Simulation summary

According to PBE0-D3(BJ)//ωB97X-D3(BJ), the gas-phase dissociative electron attachment e⁻ + MoF5(SMe) → MoF5⁻ + SMe (remark: not checked against measurements) has a thermochemical onset at 0 K of -1.85 eV.
According to RPBE//r²SCAN+rVV10, the etch step *Hf + *OH + HCl(g) → *Hf-Cl + H2O(g) (HCl turning OH into H2O) on aminated m-HfO2(001) with 3.8 bridging NH2 and 3.8 bridging OH per nm² (cell area 1.06 nm²) (remark: not checked against measurements; other bonds change too; the surface is metastable, as it has a lower form) has a backward barrier from the adsorbed product state of 0.99 eV and a max_(i<j) (E_j − E_i) along the reaction path, including desorption of 1.05 eV.
At the TASK level, CrB-type YSi [Cmcm] (remark: not checked against measurements) shows a ballistic conductance per unit area across the (001) plane of 0.683 ×10¹⁵ S/m², a ballistic conductance per unit area across the (100) plane of 0.179 ×10¹⁵ S/m², a ballistic conductance per unit area across the (010) plane of 0.269 ×10¹⁵ S/m², a ballistic conductance per unit area across the (110) plane of 0.198 ×10¹⁵ S/m², a ballistic conductance per unit area across the (101) plane of 0.525 ×10¹⁵ S/m² and a ballistic conductance per unit area across the (011) plane of 0.647 ×10¹⁵ S/m².
According to PBEsol + Boltzmann transport with a constant mean free path, orthorhombic Ca2 In1 [Pnma] (r2SCAN-relaxed structure, b < a < c) (remark: the same calculation in r2SCAN missed its lab check) has a 1/(e·abs(mean R_H)) at 295 K of 1.41 ×10²² cm⁻³ and a Hall mobility at 295 K divided by the mean free path in nm of 1.21 cm2/V·s.
According to rev-vdW-DF2, an ordered monolayer of the phosphonic acid C6H7O3P (R-PO(OH)2 → RPO3H* + ½ H2, R = phenyl) on clean Cu(100) (4.51 molecules per square nanometre, with 2 in the computational cell) (remark: this kind of calculation missed its lab check; such tilts were far too large) has a mean chain tilt from the substrate normal of 3.5 °.
According to HSE06-D3(BJ) on r²SCAN+rVV10 geometries, an antiparallel-stacked ZrSe2 bilayer (interlayer sliding, AbC AcB → AbC BaC) (strain: -4% biaxial, stacking order: bottom → top, anions: uppercase) (remark: not checked against measurements) has an electrostatic potential step change (top − bottom, in vacuum) of -162.3 mV and a 2D switchable OOP polarization (half the absolute change in dipole moment per area) of 0.719 pC/m.
According to RPBE//rev-vdW-DF2, the reaction TiBr4* + Al* → TiBr3* + AlBr* on Al-terminated γ-TiAl(110) (remark: this method puts whole depositions too far uphill; may include the slab's own magnetism) has an energy change of the surface reaction, each species adsorbed on its own of -0.79 eV.
At the HSE06 on r²SCAN geometries level, a Zn atom (bonded to 4 O; 3.94 Å from the defect) at an O vacancy (charge 0; the missing O was bonded to 2 In and 2 Ga; nearest metals Ga at 1.5 Å, Ga at 1.9 Å, In at 2.4 Å, In at 2.5 Å and Zn at 3.5 Å) in amorphous In-Ga-Zn oxide (In:Ga:Zn = 4:2:3) (remark: such values missed their lab check; a learned potential made the glass; it may ionize in a larger cell) shows a C_Q(⁶⁷Zn) of 22.4 MHz.
According to r²SCAN-D4//ωB97X-D3(BJ), the gas-phase dissociative electron attachment e⁻ + Me2NNH2 → NMe2⁻ + NH2 (parent molecule: 1,1-dimethylhydrazine) (remark: not checked against measurements) has a thermochemical onset at 0 K of 1.84 eV.
According to LAK on r²SCAN geometries, an O atom (bonded to 3 In and 1 Zn; 3.09 Å from the defect) at interstitial H (charge +1; as a hydroxyl; nearest metals Ga at 2.3 Å, Zn at 2.5 Å, In at 2.7 Å, Ga at 2.7 Å and Zn at 2.8 Å) in amorphous In-Ga-Zn oxide (In:Ga:Zn = 2:1:1) (remark: such values missed their lab check; a learned potential made the glass) has a ¹⁷O QCC (C_Q) of 2.74 MHz.
According to HSE06//r²SCAN+rVV10, initially bare Ge(100), with buckled dimers (p(2×2)), after adsorbing 12.5 O per nm² (1.28 nm² cell) (remark: a rebuilt layer, which a real surface needn't reach; r2SCAN+rVV10 missed its lab check on level shifts) has a valence band maximum of the slab relative to vacuum of -5.33 eV and a lowest empty electronic level of the slab, measured from vacuum of -3.54 eV.
At the rev-vdW-DF2//r²SCAN+rVV10 level, the reaction HfCp2Cl2 → Hf(C5H5)2Cl* + Cl* (HfCp2Cl2 = dichlorobis(cyclopentadienyl)hafnium) on Cu2O(100) with 5.6 bridging OH per nm² (a model of copper's native oxide) (1.43 nm² cell) (remark: not checked against measurements) shows an adsorbed-product state energy with respect to the isolated reactants (with annealing of the surface) of -0.92 eV.
At the transition-state theory on RPBE//r²SCAN+rVV10 level, the etch step H(g) → H (on its neighbour Si), with none of the surface's bonds parted (the first reaction of H• near the Si-Si back bond of (*Si)3SiCl) on Si(111) with one Cl bonded to every outermost Si atom (cell area 1.15 nm²) (remark: r2SCAN+rVV10 missed its lab check on barriers; another bond may react more easily; semilocal DFT tends to lower or remove radicals' barriers; the saddle may be that of another motion) shows a log10 of the reaction rate per free site (s⁻¹) from the gas at 1 Torr and 25 °C of -2.9, a log10 of the reaction rate per free site (s⁻¹) from the gas at 1 Torr and 250 °C of 0.5 and a log10 of the reaction rate per free site (s⁻¹) from the gas at 1 Torr and 600 °C of 2.4.
According to RPBE//rev-vdW-DF2, the reaction AlH2I* → AlHI* + H* on Al/Co-terminated CoAl(110) (remark: this method puts whole depositions too far uphill) has an energy change of the surface reaction, each species adsorbed on its own of -0.21 eV.
At the ωB97X-D3(BJ) level, gaseous RuCp(SiH3)(CO) (name: carbonyl(cyclopentadienyl)(silyl)ruthenium) shows a Hirshfeld atomic charge of Ru of 0.16 e, a Hirshfeld charge on the Cp ligand of -0.03 e, a net Hirshfeld charge of the SiH3 fragment of -0.03 e and a Hirshfeld charge of the carbonyl ligand of -0.11 e.
At the r²SCAN ΔSCF on r²SCAN+rVV10 geometries level, a surface O atom (bonded to Ga and In, and to In of the adsorbate; 0.5 Å below the adsorbate-free surface's top heavy atom) beside the adsorbed product of the step O-In(acac)2* + H2O → O-In(OH)(acac)* + Hacac (earlier: In(acac)3 binds at O-H and loses acac as Hacac) on amorphous InGaZnO4 with 6.9 OH per nm² (coverage 0.86 per nm²) (remark: its lab check passed, but had no case like this; one small patch, and a learned potential made the glass; the surface is metastable, as it has a lower form; the product may have lower forms) shows an E_B(O 1s) (adsorbate-free surface E_vac = 0, calibrated to one experimental line) of 534.82 eV, a ΔBE(O 1s) vs. the substrate peak of 0.27 eV, an initial-state term of ΔE_B(O 1s) relative to the substrate line of -0.08 eV and a final-state component of the O 1s CLS (referenced to the substrate line) of 0.35 eV.
At the r²SCAN level, the bcc Mo(110) / FeB-type HfSi(010) junction (listed from the bottom up, matched at 10:2 surface cells, strained by up to 2.8%, each crystal's close-packed rows turned from the last one's by 4°) (remark: an idealized interface; a lower structure may exist) shows an interlayer distance, lower Mo to upper HfSi of 2.23 Å, a shortest Mo-Si distance between the lower Mo and the upper HfSi of 2.46 Å and a shortest Mo-Hf distance between the lower Mo and the upper HfSi of 2.82 Å.
At the transition-state theory on r²SCAN+rVV10 level, trichloro(cyclopentadienyl)hafnium adsorbed on a full inhibitor layer of bis(dimethylamino)dimethylsilane (bound by SiMe2(NMe2)2 + H* → SiC4H12N* + C2H7N; 2.1 per nm²), less one molecule per cell, on OH-terminated amorphous SiO2 (4.1 OH nm⁻²) (supercell area of 1.45 nm²) (remark: not checked against measurements; one patch of a glass that a learned potential made; the reference layer relaxed to a lower form; the slab has a lower form; with estimated vibrations) shows a molecular desorption activation energy from the local Arrhenius slope at 250 °C of 0.60 eV, a log10 A (s⁻¹), molecular desorption, 250 °C of 17.8, a lg(k_des/s⁻¹), molecular desorption, T = 150 °C of 10.6, a lg(k_des/s⁻¹), molecular desorption, T = 250 °C of 12.0 and a lg(k_des/s⁻¹), molecular desorption, T = 350 °C of 12.9.
According to PBEsol ΔSCF on r²SCAN geometries, a S_O-F_O pair in wurtzite zinc oxide [P63mc] (charge +1, atom: F with 4 Zn at 2.16 to 2.17 Å, part of the defect) (remark: such values missed their lab check, which had only other elements) has a F 1s core-level binding energy shift relative to substitutional F on the O site in charge state +1 of -0.02 eV.
At the ωB97M-V//ωB97X-D3(BJ) level, the gas-phase dissociation Ge(vinyl)2⁺ → Ge(vinyl) + C2H3⁺ (remark: not checked against measurements) shows a dissociation energy at 0 K of 3.83 eV.
At the optB88-vdW//rev-vdW-DF2 level, the reaction Mo(CH2CHCH2)Cp(CO)2* → MoCp(CO)2* + CH2CHCH2* on Mo(110) precovered with 1.7 CH2CHCH2 per nm² (A = 1.75 nm²) (remark: the same calculation in rev-vdW-DF2 missed its lab check on clean surfaces' barriers; an adsorbed state may be short-lived) shows an activation energy from the adsorbed reactant of 0.12 eV.
At the PBE0-D3(BJ)//ωB97X-D3(BJ) level, the gas-phase ion-pair formation e⁻ + GaMe2(SiCl3) → GaMe2⁺ + SiCl3⁻ + e⁻ (remark: not checked against measurements) shows a thermochemical onset at 0 K of 6.15 eV.
At the ωB97M-V//ωB97X-D3(BJ) level, the gas-phase ion-pair formation e⁻ + HfCl2(OMe) → HfCl(OMe)⁺ + Cl⁻ + e⁻ (remark: not checked against measurements) shows a thermochemical onset at 0 K of 8.41 eV.
According to harmonic transition-state theory on optB88-vdW//rev-vdW-DF2, the reaction CCHCHCHC* → CCHCCHC* + H* on Ru(0001) (remark: the same calculation in rev-vdW-DF2 missed its lab check on barriers) has a 200 °C forward rate constant, log10(k/s⁻¹) of 1.2, a 300 °C forward rate constant, log10(k/s⁻¹) of 3.3, a 400 °C forward rate constant, log10(k/s⁻¹) of 4.8 and a log10 of the reverse rate coefficient in s⁻¹ per surface site at 300 °C, for unit coverages of the reacting species of 8.0.
According to r²SCAN-D4//PBE0-D3(BJ), the gas-phase reaction Mg(acac)2 + H2O → Mg(OH)(acac) + Hacac (acac: acetylacetonato) (remark: not checked against measurements) has a molar enthalpy of reaction, Δ_rH_m, at 298 K of 139.2 kJ/mol.
According to DD-RSH-CAM, the point defect Na_In in bixbyite indium oxide (Wyckoff 24d, CN = 6 (O), d_avg = 2.19 Å) has a ZPL for capture of a valence-band hole (initial charge state 0) of 2.25 eV, a relaxation energy for hole capture in charge state 0 of 1.71 eV, an average vibrational quantum for hole capture by a center of charge 0 of 80 meV, a lower limit of the Huang-Rhys parameter for hole capture at q = 0 of 21.3 and a classical barrier height E_b for nonradiative h⁺ capture at q = 0 of 0.04 eV.
According to scalar-relativistic CCSD(T), a pair of neutral Se and Kr atoms in vacuum (vs. E_cm, classical scattering on the repulsive part of V(r), lowest state found) (remark: not checked against measurements) has a diffusion cross-section Q⁽¹⁾ at E = 100 eV of 4.54 Å², a diffusion cross-section Q⁽¹⁾ at E = 300 eV of 2.74 Å² and a diffusion cross-section Q⁽¹⁾ at E = 1000 eV of 1.45 Å².
At the HSE06 on r²SCAN+rVV10 geometries level, lanthanum substituted on the zirconium site at the 180° domain wall on (010) in ferroelectric Pca2_1 ZrO2 (Pbca-like wall, tetragonal mode reversed, polar layers in registry, charge state -1, defect at (0, 0, 0) in the nonpolar parent cell, one defect per 54 Å² of wall) (remark: not checked against measurements; uncorrected for its images' field, which can attract the wall) shows a defect binding energy at the domain wall, where positive values favour binding of 0.083 eV and an energy difference between the two domains (absolute value) of 0.002 eV.
According to r²SCAN, an In atom (bonded to 5 O and 1 H; to 5 O without the defect; 1.85 Å from the defect) at an O vacancy holding two H (charge 0; as two H on metals; the missing O was bonded to 2 In and 2 Zn; nearest metals Zn at 2.1 Å, Zn at 2.2 Å, In at 2.2 Å, In at 2.5 Å and Zn at 3.5 Å) in In-Ga-Zn oxide (amorphous, 1:1:2 metal atomic ratio) (remark: such values missed their lab check, which had only other elements; a learned potential made the glass) has a C_Q (e²qQ/h) of ¹¹⁵In of -161 MHz and an asymmetry parameter η of the electric field gradient tensor of 0.38.
At the ωB97M-V//PBE0-D3(BJ) level, the gas-phase reaction Ag(hfac)(py) → Ag(hfac) + pyridine (hfac: hexafluoroacetylacetonato, py: pyridine) (remark: not checked against measurements) shows a bond dissociation energy at 298 K (as an enthalpy) of 111.1 kJ/mol, a G(products) − G(reactants) at 298 K and 1 bar of 63 kJ/mol, a G(products) − G(reactants) at 500 K and 1 bar of 28 kJ/mol and a G(products) − G(reactants) at 700 K and 1 bar of -8 kJ/mol.
At the optB88-vdW//rev-vdW-DF2 level, cleavage of fluorine from surface-bound SiH2F, with SiH2 and F both staying adsorbed, on TaSi2(10-12) terminated by silicon (remark: the same calculation in rev-vdW-DF2 missed its lab check; the surface itself rearranges) shows an activation energy from the adsorbed reactant of 0.27 eV.
At the r²SCAN+rVV10//rev-vdW-DF2 level, the surface reaction HF* → F* + H* on the Si-terminated MnP-type RhSi(011) surface (axes b < a < c) (remark: not checked against measurements) shows an energy change of the surface reaction, each species adsorbed on its own of -1.77 eV.